SnGe5C2 (Cm), N substituting for C (next to 2 Ge and 2 Sn), 1 in 8; r2SCAN; substitution energy E<sub>sub</sub> -0.20 eV
TiPdAu (I4mm, no. 107), (110) facet, 9.4 Å film; HSE06 (remark: doubtful: it includes the strain energy of another functional's geometry); surface formation energy 1.63 J m-2
Mg26MnSe27 (F-43m); HLE16; largest atomic spin magnetic moment 4.577 Bohr magnetons
ZrTiSi<sub>2</sub>Se<sub>2</sub> (P4mm, no. 99), Se<sub>i</sub><sup>×</sup>, 48-atom cell, from the pure elements; r²SCAN+D3(BJ)-ATM (remark: doubtful); E<sub>form</sub> 5.28 eV